{"formula": "P4/nmm WO3(001) on C2/c BiVO4(010)", "xc": "r2SCAN+rVV10", "interfacial work of separation [J m-2]": 0.450, "shortest film–substrate distance [angstrom]": 2.57, "interface dipole [eV]": -0.764}
{"formula": "Fm-3m Au(100) on P4/nmm PrOI(001)", "xc": "r2SCAN+rVV10", "shortest film–substrate distance [angstrom]": 3.16, "interface dipole [eV]": 0.865}
{"formula": "cubic Al(110) on top of cubic CuI(110)", "xc": "r2SCAN+rVV10", "shortest film–substrate distance [angstrom]": 2.39, "interface dipole [eV]": -0.537}
{"formula": "hexagonal YCuO2(11-20)/tetragonal BaHfN2(001)", "xc": "r2SCAN+rVV10 with HSE06 band edges", "valence-band offset (film minus the substrate) [eV]": -0.742, "conduction-band offset (film minus the substrate) [eV]": 1.04}